Calculated properties

crystal	symmetry	case	functional	remark	result
Nb₃Sb₂Te₅	I4̄3m	Hᵢ defect	r2SCAN+rVV10, against HSE06's band edges	-	donor level below the CBM 0.21 eV; defect acceptor level above the valence band edge 1.06 eV; deepest defect energy level (above the VBM or below the CBM, whichever is closer) 0.21 eV
BaTm₂O₄	P6̄	Hᵢ defect	r2SCAN, against HSE06's band edges	4f levels left out	donor level below the CBM 0.72 eV; deepest defect energy level (above the VBM or below the CBM, whichever is closer) 0.72 eV; defect acceptor level above the valence band edge 3.29 eV; formation energy of H_i⁺ at the VBM relative to H₂ gas -1.67 eV